Simulation summary

With HSE06, we obtain for GaFe2B2 (Cmmm) an E_f of 0.01 eV/atom.